According to transition-state theory on ωB97M-V//r2SCAN+rVV10, the reaction O-Cu(hfac)* + H2O → O-Cu(OH)* + Hhfac (co-reactant's ligand exchange; following O-H* + Cu(hfac)2 → O-Cu(hfac)* + Hhfac; the grafted Cu is bonded to one O of the surface) on α-cristobalite SiO2(101) surface with a single-silanol density of 4.9 nm⁻² (surface cell area 1.63 nm²) (remark: r2SCAN+rVV10 missed its lab check on barriers; a higher saddle may lie on the way; the products lie above the transition state) has a log10(rate/s⁻¹) per free site from the gas at 1 Torr, 200 °C of -2.8, a log10(rate/s⁻¹) per free site from the gas at 1 Torr, 300 °C of -2.0, a log10(rate/s⁻¹) per free site from the gas at 1 Torr, 400 °C of -1.4, a log10 of the surface reaction rate constant in s⁻¹, starting from the adsorbed state, at 100 °C of -5.5, a log10 of the surface reaction rate constant in s⁻¹, starting from the adsorbed state, at 200 °C of -1.6 and a log10 of the surface reaction rate constant in s⁻¹, starting from the adsorbed state, at 300 °C of 1.0.